{"compound": "CoNi₃", "space_group": "No. 187", "system": "biaxial ε∥ = +1.5%, (0001) plane", "method": "HSE", "magnetic moment [μB/atom]": 1.1, "experiment": "unstrained CoNi3 (Fm-3m): saturation moment per atom 0.9 μB (extrapolated to 0 K and infinite field, magnetic induction)"}
{"compound": "Ag₂FeCuP₂O₈", "space_group": "No. 81", "system": "+1.5% uniaxial deformation along [001]", "method": "revPBE0", "remark": "doubtful: it relaxed to a cell whose proportions differ from the given one's by over 8%", "magnetic moment [μB/atom]": 0.4}
{"compound": "rhombohedral lanthanum iron oxide", "system": "+2% uniaxial deformation along [112̄0]", "method": "HSE", "remark": "doubtful: the cells may differ in a second way, such as a distortion that only some of them made, so their differences needn't come from the stated change", "magnetic moment [μB/atom]": 1.0, "experiment": "unstrained LaFeO3 (orthorhombic perovskite, Pnma): saturation moment per atom 0.0088 μB (single crystal, in a saturating field, weak ferromagnetic moment of canted antiferromagnet, bulk)"}
{"compound": "Fe₂NiB", "space_group": "No. 82", "system": "+1% uniaxial deformation along [001]", "method": "GGA-PBEsol", "magnetic moment [μB/atom]": 1.0}
{"compound": "Zn7CuO8", "space_group": "P4/mmm", "system": "-1% biaxial strain in the (110) plane", "method": "GGA-PBEsol", "magnetic moment [μB/atom]": 0.0}
{"compound": "NaHoS₂", "space_group": "No. 166", "method": "r²SCAN50", "remark": "not the ground state", "magnetic moment [μB/atom]": 1.0}
{"compound": "chromium orthophosphate", "space_group": "No. 63", "system": "P = 15 GPa", "method": "r²SCAN0", "magnetic moment [μB/atom]": 0.5}
{"compound": "FeIr₂Ge", "space_group": "No. 225", "method": "LDA", "magnetic moment [μB/atom]": 0.9}
{"compound": "L10 NiPt", "system": "(100) plane strained biaxially by +2.4%, remaining dimensions unchanged", "method": "r²SCAN-L", "magnetic moment [μB/atom]": 0.6, "experiment": "unstrained NiPt (disordered, Fm-3m): saturation moment per atom 0.25 μB (disordered, vibrating sample magnetometer)"}
{"compound": "Ni₇Zn", "space_group": "No. 225", "method": "TM", "remark": "doubtful", "magnetic moment [μB/atom]": 0.4}
{"compound": "BaPbCo2O6", "space_group": "P-6m2", "system": "spins ferromagnetic", "method": "LAK", "magnetic moment [μB/atom]": 0.2}
{"compound": "RuRhNi₂Cu₈", "space_group": "No. 139", "method": "optB88-vdW", "remark": "doubtful", "magnetic moment [μB/atom]": 0.0}
{"compound": "Zr₂CrMnCo₂", "space_group": "No. 63", "system": "biaxial ε∥ = -1.5%, (100) plane", "method": "GGA-PBEsol", "remark": "doubtful", "magnetic moment [μB/atom]": 0.2}
{"compound": "Tm₃PbC", "space_group": "No. 221", "method": "PBEsol+SOC", "magnetic moment [μB/atom]": 0.8}
{"compound": "Zr₂Nb₃CrN₆", "space_group": "No. 156", "system": "ferromagnetic", "method": "WC", "magnetic moment [μB/atom]": 0.2}
{"compound": "TiCu₃", "space_group": "No. 221", "method": "HSE", "magnetic moment [μB/atom]": 0.6}
{"compound": "MnIrNiAl", "space_group": "No. 47", "method": "rMS-RPBEl", "magnetic moment [μB/atom]": 1.1}
{"compound": "CrCdO₆I", "space_group": "No. 163", "method": "r²SCAN", "magnetic moment [μB/atom]": 0.3}
{"compound": "HfTi₂VO₈", "space_group": "No. 21", "method": "HSE", "magnetic moment [μB/atom]": 0.1}
{"compound": "Sr₂CuFeO₃Se", "space_group": "No. 129", "method": "GGA-PBEsol", "remark": "doubtful: a reported test of magnetic order or of stability may not show what is said of it", "magnetic moment [μB/atom]": 0.5}
{"compound": "Co₄Pt₃Mn₂", "space_group": "No. 12", "system": "biaxial ε∥ = -3.6%, (001) plane", "method": "GGA-PBEsol", "magnetic moment [μB/atom]": 1.2}
{"compound": "Mn3Zn11", "space_group": "Immm", "system": "-3% biaxial strain in the (001) plane, other dimensions held", "method": "GGA-PBEsol", "magnetic moment [μB/atom]": 0.5}
{"compound": "Cr₃Fe₃Ge₂", "space_group": "No. 155", "method": "GGA-PBEsol", "magnetic moment [μB/atom]": 0.4}
{"compound": "Fe7Rh3PdNi3", "space_group": "P4mm", "method": "HISS", "remark": "doubtful: the run may have ended in a false, metastable or unconverged electronic or spin state", "magnetic moment [μB/atom]": 1.9}